Calculated properties

compound  symmetry  functional  result
BaZnAm₂S₅  I4/mcm  HSE06  calculated minimum direct band gap 1.26 eV
Y8Sn5Ge  I-4  r2SCAN  average Bader charge of Y 1.57 e; average Bader charge of Sn -2.08 e; average Bader charge of Ge -2.17 e
Mg₁₄MnSn  Amm2  r2SCAN  d ln M/d ln V 0.28; bulk modulus under hydrostatic loading 42.1 GPa
NaLa₃SiS₇  P6₃  r2SCAN  ΔE_f -2.0 eV atom⁻¹
Ba₂MgAs₂  Cmc2₁  r2SCAN+rVV10  Pugh ratio (K/G) 1.66; v_l 3.88 km/s; transverse speed of sound 2.24 km/s; average speed of sound 2.49 km/s; Debye temperature 233 K; glass limit of κ_lat 0.46 W/mK
C₁₃H₁₇BrO₃  P2₁  r2SCAN+rVV10  Br-site V_zz 72.9 ×10²¹ V/m²; quadrupole asymmetry parameter for bromine 0.12; absolute value of the nuclear quadrupole coupling constant of bromine 544 MHz; maximum bromine nuclear quadrupole resonance (NQR) frequency 273 MHz
La3ZnGa2  P-3m1  r2SCAN  gallium 4s occupation number per atom 1.2; gallium 4s band centre (filled states only, Fermi level at zero) -5.81 eV; gallium 4p occupation number per atom 2.1; gallium 4p band centre (filled states only, Fermi level at zero) -1.30 eV
Ca2MgI6  P-31m  r2SCAN  bandgap (r2SCAN, SOC not included) 3.87 eV